First-principles data

| Crystal | Symmetry | Case | Functional | Remark | Result |
|---|---|---|---|---|---|
| triclinic Mo₂CoAl₉ | P1, No. 1 | neutral vacancy on the aluminum sublattice (VAl) (site 2 of 5), 36-atom supercell | r2SCAN meta-GGA | - | density of states within about 0.4 eV of the Fermi energy 0.482 states/eV per atom |
| hexagonal Mg₁₄GaSn | P6̄m2, No. 187 | neutral gallium-on-magnesium antisite (GaMg) (next to 12 Mg), 32-atom supercell | HSE06 hybrid DFT | - | density of states within about 0.4 eV of the Fermi energy 0.366 states/eV per atom |
| tetragonal Ca₂MgAg₄Al₃ | P4̄m2, No. 115 | titanium substitutional on calcium (TiCa), doped with 25% titanium | HSE06 hybrid DFT | - | density of states within about 0.4 eV of the Fermi energy 0.345 states/eV per atom; spin polarisation of the electronic states near the Fermi level -7.92 %; M_tot per cell 1.336 μ_B; largest local magnetic moment (spin contribution) 1.457 μ_B |
| BaSrFeO4 | Cmcm | neutral H interstitial, 28-atom cell | HSE06 hybrid DFT | doubtful: the cells may differ in a second way, such as a distortion that only some of them made, so their differences needn't come from the stated change | density of states within about 0.4 eV of the Fermi energy 0.003 states/eV per atom |
| tetragonal Zr₂TiNb₂N₅ | I4mm, No. 107 | carbon substitutional on nitrogen (CN) (next to 2 Nb and 4 Zr), substituted fraction x = 1/25 | GAM | - | density of states within about 0.4 eV of the Fermi energy 0.423 states/eV per atom |
| γ-MoC | P6̄m2, No. 187 | lutetium substitutional on molybdenum (LuMo), substituted fraction x = 1/18 | HSE06 hybrid DFT | - | density of states within about 0.4 eV of the Fermi energy 0.249 states/eV per atom |
| monoclinic TaMo₇N₈ | Cm, No. 8 | carbon substitutional on nitrogen (CN) (site 5 of 6), substituted fraction x = 1/16 | DFT (PBEsol) | - | density of states within about 0.4 eV of the Fermi energy 0.439 states/eV per atom |
| tetragonal MoAu₄ | I4/m, No. 87 | - | DFT (PBEsol) | - | density of states within about 0.4 eV of the Fermi energy 1.015 states/eV per atom |
| cubic Nb | Im3̄m, No. 229 | arsenic at a substitutional site (AsNb), doped with 12.5% arsenic | LDA (VWN) | - | density of states within about 0.4 eV of the Fermi energy 0.712 states/eV per atom |
| MoNiAl10 | R-3 | Pd substituting for Ni, 1 in 4 | vdW-DF | - | density of states within about 0.4 eV of the Fermi energy 0.494 states/eV per atom |
| A15 W | - | molybdenum at a substitutional site (MoW) (12-fold site), substituted fraction x = 1/32 | HISS | - | density of states within about 0.4 eV of the Fermi energy 0.233 states/eV per atom |
| BaSbAs | P3m1 | - | rVV10 | - | density of states within about 0.4 eV of the Fermi energy 0.315 states/eV per atom |
| cubic ordered W₀.₃₇₅Mo₀.₆₂₅ | Im3̄m, No. 229 | neutral interstitial carbon (Cᵢ), 32-atom supercell | r2SCAN+SOC | - | density of states within about 0.4 eV of the Fermi energy 0.558 states/eV per atom |
| tetragonal Ta₄AlSi | P4/mcc, No. 124 | - | r2SCAN meta-GGA | - | density of states within about 0.4 eV of the Fermi energy 0.549 states/eV per atom |
| orthorhombic CaAuAl | Pnma, No. 62 | - | BEEF-vdW | - | density of states within about 0.4 eV of the Fermi energy 0.444 states/eV per atom |
| Sc4Se3S | Cmmm | neutral Se vacancy (site 2 of 2), 32-atom cell | HSE06 hybrid DFT | - | density of states within about 0.4 eV of the Fermi energy 0.445 states/eV per atom |
| tetragonal CoIn₆ | P4/mmm, No. 123 | lead substitutional on indium (PbIn) (site 2 of 3), substituted fraction x = 1/24 | r2SCAN+SOC | - | density of states within about 0.4 eV of the Fermi energy 0.592 states/eV per atom |
| Zr4PN2 | Cmcm | O substituting for N, 1 in 8 | r2SCAN+D3(BJ) | - | density of states within about 0.4 eV of the Fermi energy 0.444 states/eV per atom |
| orthorhombic RhCo₃Ni₂Al₆ | Fmmm, No. 69 | iron substitutional on nickel (FeNi), substituted fraction x = 1/4 | DFT (PBEsol) | - | density of states within about 0.4 eV of the Fermi energy 0.476 states/eV per atom; M_tot per cell 0.000 μ_B; largest local magnetic moment (spin contribution) 0.000 μ_B |
| rhombohedral Hf₃Zr₃TaN₈ | R3̄m, No. 166 | neutral vacancy on the hafnium sublattice (VHf), 30-atom supercell | DFT (PBEsol) | - | density of states within about 0.4 eV of the Fermi energy 0.213 states/eV per atom |
| PdAu3In3Sn3 | P3m1 | neutral Au vacancy (next to 1 Au, 1 In and 6 Sn), 30-atom cell | HISS | - | density of states within about 0.4 eV of the Fermi energy 0.292 states/eV per atom |
| triclinic Hf₅Ta₂C₇ | P1̄, No. 2 | neutral tantalum-on-hafnium antisite (TaHf) (site 2 of 3), 28-atom supercell | DFT (PBEsol) | - | density of states within about 0.4 eV of the Fermi energy 0.228 states/eV per atom |
| Ti4InSiC2 | P-6m2 | B substituting for C, 1 in 8 | r2SCAN meta-GGA | - | density of states within about 0.4 eV of the Fermi energy 0.370 states/eV per atom |
| TiRhCu2 | P4/mmm | - | DFT (PBEsol) | - | density of states within about 0.4 eV of the Fermi energy 0.894 states/eV per atom |